β-Si3N4 [P6_3/m, No. 176], Ta in an interstitial position, q = +2, S = 3/2, approximately S6 symmetry / r²SCAN on HSE06 geometries / total spin-up minus spin-down population of the N atoms 0.54 electrons / total spin-up minus spin-down population of the Si atoms 0.24 electrons / total spin-up minus spin-down population of the Ta atoms 2.23 electrons